DFT results

We ran rev-vdW-DF2 on the reaction Mo(HN(CH3)2)(N(CH3)2)(NH)* → Mo(N(CH3)2)(NH)* + HN(CH3)2* on Mo/N-terminated β-Mo2N(001) (remark: the barrier may be too low, as DFT didn't follow the whole path) and found that its d_TS(Mo-N), breaking bond is 3.58 Å, its magnitude of the TS imaginary frequency with the slab atoms held fixed is 52 cm-1, its net Bader charge of the adsorbate at the transition state is -0.60 e and its zero-point energy correction to the forward activation energy is -0.10 eV.

We ran rev-vdW-DF2 on the reaction Mo(N(CH3)2)4* → Mo(N(CH3)2)3* + N(CH3)2* on Mo(110) precovered with 11.4 O per nm² (simulation cell of 1.75 nm² in the surface plane) (remark: the layer has a lower arrangement that the search missed; the saddle has no imaginary mode on a rigid slab; the layer rearranges into a higher form than its reference, and a lower one may exist; getting through the layer probably has a higher barrier) and found that its d_TS(Mo-N), breaking bond is 2.52 Å, its net Bader charge of the adsorbate at the transition state is 0.64 e and its zero-point energy correction to the forward activation energy is 0.13 eV.